Computed values

crystal & symmetry & theory & permittivity at 633 nm (ε1) & permittivity at 633 nm (ε2) \\
\hline
tetragonal Al3 Cu1 Nd1 & I4mm, #107 & DFT-r2SCAN & 2.3 & 27 \\
tetragonal Hf2 N1 Ti1 Zn1 & P4/mmm, #123 & DFT-r2SCAN & 6.7 & 20 \\
Zr2AuN & Cmcm & DFT-r2SCAN & -1.3 & 22 \\
orthorhombic Co1 Sc1 V1 & Imma, #74 & DFT-r2SCAN & -4.0 & 28 \\
hexagonal Al1 Zn1 Zr1 & P6̄m2, #187 & DFT-r2SCAN & 3.9 & 19 \\
monoclinic C6 Hf1 Ta5 & C2/m, #12 & DFT-r2SCAN & -8.0 & 7.9 \\
monoclinic Mg1 Sr1 & C2/m, #12 & DFT-r2SCAN & -9.4 & 7.1 \\
Ba2SrIn3 & Cmmm & DFT-r2SCAN & -6.5 & 17 \\
orthorhombic Co1 Ir1 Mn1 Ta1 & Pmmm, #47 & DFT-r2SCAN & 11 & 21 \\
orthorhombic Ga8 In3 Sn3 & Immm, #71 & DFT-r2SCAN & -40 & 32 \\
cubic In5 Mg1 S8 & F4̄3m, #216 & DFT-r2SCAN & 4.7 & 0.11 \\
orthorhombic Cu2 Ni1 & Cmcm, #63 & DFT-r2SCAN & -8.8 & 20 \\
orthorhombic In2 La5 Rh1 & Pbam, #55 & DFT-r2SCAN & -2.2 & 19 \\
trigonal Cu1 Ga1 Pt1 & P3m1, #156 & DFT-r2SCAN & -2.4 & 11 \\
monoclinic Cu2 In3 Mg4 & C2/m, #12 & DFT-r2SCAN & -17 & 29 \\
monoclinic Ga2 La2 Rh1 & C2/m, #12 & DFT-r2SCAN & -0.60 & 21 \\
ThHfCo2H6 & R-3m & DFT-r2SCAN & 10 & 9.2 \\
tetragonal Al2 Cu9 Ge1 & P4/mmm, #123 & DFT-r2SCAN & -13 & 7.4 \\
BaAu2Zn6 & P4/mmm & DFT-r2SCAN & -19 & 22 \\
Rh4Zn3Ge & P4/mmm & DFT-r2SCAN & 2.5 & 18 \\
orthorhombic Ga3 Mg8 Zn2 & Cmmm, #65 & DFT-r2SCAN & -18 & 24 \\
tetragonal Ga11 Hf3 Zn1 Zr1 & P4mm, #99 & DFT-r2SCAN & 11 & 36 \\
HfCu8In3 & R3m & DFT-r2SCAN & -16 & 27 \\
hcp indium & - & DFT-r2SCAN & -44 & 11 \\